First-principles data

Compound & Space group & System & Functional & Seebeck coefficient at 600 K and a carrier concentration of 1e+18 cm⁻³ [μV/K] & Seebeck coefficient at 600 K and a carrier concentration of 1e+19 cm⁻³ [μV/K] & Seebeck coefficient at 600 K and a carrier concentration of 1e+20 cm⁻³ [μV/K] & Seebeck coefficient at 600 K and a carrier concentration of 1e+21 cm⁻³ [μV/K] \\
\hline
Be$_3$Te$_4$Zn & P$\bar{4}$3m & holes & r2SCAN with spin–orbit coupling & 547 & 351 & 169 & 56 \\
Hg$_2$S$_3$Zn & P3m1 & holes & HSE06 with spin–orbit coupling & 634 & 436 & 242 & 78 \\
AgPS$_4$Zn & Pna2$_1$ & holes & r2SCAN with spin–orbit coupling & 684 & 486 & 295 & 130 \\
aluminum antimonide & F$\bar{4}$3m & holes & HSE06 with spin–orbit coupling & 530 & 334 & 158 & 59 \\